InScN2 in R-3m, rhombohedral, uniaxially strained by -3% along [0001] by r²SCAN → energy relative to the unstrained cell 11.57 meV/atom, uniaxial stress, positive in tension -10.17 GPa
ZrHfC2 in P4/mmm, tetragonal, uniaxial [100] strain of -4.5%, laterally clamped by PET-OMAD-S (machine-learned potential) → energy relative to the unstrained cell 35.82 meV/atom, uniaxial stress, positive in tension -21.93 GPa
Bi6Te5Se in P3m1, -1% uniaxial strain along [1-100] by LDA → energy relative to the unstrained cell 0.562 meV/atom, uniaxial stress, positive in tension -0.552 GPa
B2AsSb in P3m1, trigonal, (0001) plane strained biaxially by -2.4%, remaining dimensions unchanged by PBEsol → energy relative to the unstrained cell 19.39 meV/atom, mean in-plane stress, positive in tension -8.612 GPa
Ge3Si in P-4m2, tetragonal, uniaxially strained by -0.75% along [100] by Tersoff (force field) → energy relative to the unstrained cell 0.559 meV/atom, uniaxial stress, positive in tension -1.086 GPa
TiV2WN4 in Pmm2, +1.6% biaxial strain in the (001) plane by PBE → energy relative to the unstrained cell 10.86 meV/atom, mean in-plane stress, positive in tension 11.55 GPa
In4AlAs5 in Cm, -3% uniaxial strain along [010] by PBEsol → energy relative to the unstrained cell 6.215 meV/atom, uniaxial stress, positive in tension -2.466 GPa
TaNbO5 in P21/m, +3% biaxial strain in the (001) plane by PBE → energy relative to the unstrained cell 32.77 meV/atom, mean in-plane stress, positive in tension 12.33 GPa
ZnGeN2 in R3m, rhombohedral, strained +2.25% in shear between [11-20] and [1-100] by revPBE+D3(BJ) → energy relative to the unstrained cell 1.385 meV/atom, shear stress 1.786 GPa
GaIn2Sb3 in Imm2, orthorhombic, uniaxially strained by -4.5% along [010] by PBEsol → energy relative to the unstrained cell 14.60 meV/atom, uniaxial stress, positive in tension -3.167 GPa
MgZn3O4 in P-43m, -1.5% uniaxial strain along [001] by PBE → energy relative to the unstrained cell 0.511 meV/atom, uniaxial stress, positive in tension -0.818 GPa
Nb2ZrHfO8 in Pm, monoclinic, uniaxial [001] strain of +1.5%, laterally clamped by MACE-MPA-0 (machine-learned potential) → energy relative to the unstrained cell 1.508 meV/atom, uniaxial stress, positive in tension 2.795 GPa
TaAg2SbO6 in R-3, rhombohedral, strained +1.8% in shear between [1-100] and [0001] by PBE → energy relative to the unstrained cell 1.056 meV/atom, shear stress 1.526 GPa
VTa2Si6 in C222, orthorhombic, -3% biaxial strain parallel to (001) by SevenNet-l3i5 (machine-learned potential) → energy relative to the unstrained cell 22.00 meV/atom, mean in-plane stress, positive in tension -8.653 GPa
W3Mo5N8 in P-3m1, -3% biaxial strain in the (0001) plane by r²SCAN (remark: doubtful) → energy relative to the unstrained cell 48.34 meV/atom
Zr2N2ClBr in Pmm2, orthorhombic, +0.8% biaxial strain parallel to (001) by MACE-MPA-0+D3(BJ) (machine-learned potential) → energy relative to the unstrained cell 1.492 meV/atom, mean in-plane stress, positive in tension 1.438 GPa